Computed values

Calculations on the point defect As_Te (site 1 of 2) in rhombohedral CsLaTe2 (R3m, No. 160) (substitution level 1/14) with r2SCAN yield a unit-cell edge length a of 4.719 Å, a length of lattice vector c of 27.12 Å, an average distance from the impurity site to the 3 nearest atoms of 3.005 Å and a relative change in mean atomic volume of -1.141 %.